Cs4Re2O9 (#4) by DFT-r2SCAN → formation energy per atom -1.97 eV/atom